Computed values

r²SCAN+rVV10 gives CoCp(CO)2 adsorbed on bare hexagonal La2O3(0001) (intact molecule, surface coverage 0.83 nm^-2) a shortest adsorbate–surface Co–La distance of 3.22 Å, a shortest adsorbate–surface O–La distance of 2.50 Å, a shortest adsorbate–surface C–O distance of 1.37 Å, a largest change in cobalt-carbon bond length on adsorption of 0.139 Å, a largest change in carbon-oxygen bond length on adsorption of 0.107 Å and a largest C-C bond length change upon adsorption of -0.029 Å.